First-principles data

[PET-OMAD-S (machine-learned potential)] V3Ru3Ga2 (space group R3m): incompressibility = 223 GPa
[DFT-r2SCAN] Mg3Zr2(0001) surface (space group R-3m), film 12.9 angstroms in thickness: average nearest-neighbour interatomic distance = 3.212 angstrom, geometric slab thickness excluding atomic radii = 10.51 angstrom, shortest interatomic distance = 3.208 angstrom